{"formula": "silicon contacted by amorphous Ti0.50Si0.50 (wide sample 2) with the Si atom at site 1 of plane 1 (first neighbours: 1 Ti, 4 Si) replaced by In", "xc": "PET-MAD (a learned potential, unrelaxed)", "dopant segregation energy referenced to the bulk [eV]": -0.323}
{"formula": "antimony incorporated in the film on the silicon site surrounded by 2 molybdenum and 2 silicon atoms (site 1) in sample 3 of silicon contacted with amorphous Mo0.33Si0.67", "xc": "HSE06 + SOC", "dopant segregation energy referenced to the bulk [eV]": -1.56, "electron Schottky barrier shift Δφ_Bn [eV]": -0.0511}
{"formula": "B-on-Ge substitutional defect in the amorphous Ti0.50(Si,Ge)0.50 overlayer on Si0.5Ge0.5 (contact sample 10, site 11, neighbouring atoms: 6 Ti and 2 Si)", "xc": "HSE06 + SOC", "dopant segregation energy referenced to the bulk [eV]": -0.783, "electron Schottky barrier shift Δφ_Bn [eV]": -0.0459}
{"formula": "B_i in the a-Ti0.50Ge0.50 layer of a contact to Ge (site 1, coordination 3 Ti + 5 Ge, sample 2)", "xc": "a tunnelling model on r2SCAN (our DFT code, unrelaxed)", "log₁₀(ρ_c in Ω·cm²)": -9.00}
{"formula": "O/Ir(111) system at an applied strain of +2.6%", "xc": "the mean of r2SCAN and BEEF-vdW", "adsorption energy of oxygen at a coverage of 1/4 ML [eV]": -1.81, "work-function change Δφ at 1/4 monolayer [eV]": 0.10, "vertical vibrational frequency of oxygen at a coverage of 1/4 monolayer [1/cm]": 435, "energy of surface–subsurface layer interchange in the presence of chemisorbed O [eV per atom]": 0.00}
{"formula": "Ga-doped a-Ti0.50Si0.50/Si contact (sample 8, dopant on Si site 3 in plane 5, with 4 Si neighbors)", "xc": "HSE06 + SOC", "dopant segregation energy referenced to the bulk [eV]": -0.398, "electron Schottky barrier shift Δφ_Bn [eV]": 1.24}
{"formula": "wide sample 7 of an amorphous Ti0.50Si0.50 contact on Si with Sb at interstitial site 2 of the film (neighbours: 3 Ti, 6 Si)", "xc": "a tunnelling model on HSE06 + SOC", "log₁₀(ρ_c in Ω·cm²)": -8.87}
{"formula": "Σ3(111) grain boundary in Mo with S at interstitial site 1", "xc": "r2SCAN (CP2K, on a learned potential's structure)", "area-specific resistance (ASR) [fΩ m²]": 1.024}
{"formula": "tin incorporated in the film on the silicon site surrounded by 8 titanium and 1 silicon atoms (site 8) in sample 2 of silicon contacted with amorphous Ti0.62Si0.38", "xc": "r2SCAN (VASP, relaxed, spin orbit: False)", "dopant segregation energy referenced to the bulk [eV]": 0.788, "electron Schottky barrier shift Δφ_Bn [eV]": 0.0396, "change in volume relative to the undoped structure [Å³]": 4.58}
{"formula": "a Σ3(111) grain boundary in Ir with S in hole 1", "xc": "PET-MAD (a learned potential)", "E_seg per defect [eV]": -0.599, "grain boundary formation energy [J/m2]": -1.43, "excess free volume [Å]": 1.65}
{"formula": "O-covered Al–Re–Al(111) surface under a strain of +7%", "xc": "PET-MAD (a learned potential)", "adsorption energy of oxygen at a coverage of 1/4 ML [eV]": -5.43, "energy of adsorption of additional oxygen from 1/4 up to 1/2 monolayer coverage [eV]": -5.68, "incremental adsorption energy of O from 1/2 to 1 ML coverage [eV]": -6.13, "vertical vibrational frequency of oxygen at a coverage of 1/4 monolayer [1/cm]": 310}
{"formula": "P_i in the a-Ti0.50Si0.50 layer of a contact to Si (site 1, coordination 3 Ti + 3 Si, sample 23)", "xc": "a tunnelling model on HSE06 + SOC", "log₁₀(ρ_c in Ω·cm²)": -8.96}
{"formula": "As-doped a-Ti0.50Si0.50/Si contact (sample 17, dopant on Si site 1 in plane 2, with 4 Si neighbors)", "xc": "r2SCAN (VASP, relaxed)", "dopant segregation energy referenced to the bulk [eV]": -0.746, "electron Schottky barrier shift Δφ_Bn [eV]": -0.201, "change in volume relative to the undoped structure [Å³]": 3.24}
{"formula": "S dopant occupying Si site 3 in plane 1 of an amorphous Hf0.50Si0.50 contact to Si (1 Hf and 4 Si nearest neighbors, sample 4)", "xc": "DFT (r2SCAN)", "change in volume relative to the undoped structure [Å³]": -0.593, "energy change remaining after removal of the dopant [eV]": 0.00060, "abs(ΔV) remaining after removal of the dopant [Å³]": 0.34}
{"formula": "O* on the Re monolayer of Re/Pt/Pd(111)", "xc": "PET-MAD (a learned potential)", "adsorption energy of oxygen at a coverage of 1/4 ML [eV]": -4.48, "energy of adsorption of additional oxygen from 1/4 up to 1/2 monolayer coverage [eV]": -4.24, "incremental adsorption energy of O from 1/2 to 1 ML coverage [eV]": -3.79, "vertical vibrational frequency of oxygen at a coverage of 1/4 monolayer [1/cm]": 499}
{"formula": "Se substituting for Ge in the amorphous layer at the Ti0.50(Si,Ge)0.50/Si0.5Ge0.5 interface (site 3, coordinated by 3 Ti, 1 Ge and 2 Si, sample 1)", "xc": "r2SCAN (VASP, relaxed)", "dopant segregation energy referenced to the bulk [eV]": -1.81, "electron Schottky barrier shift Δφ_Bn [eV]": -0.0372, "change in volume relative to the undoped structure [Å³]": 7.16}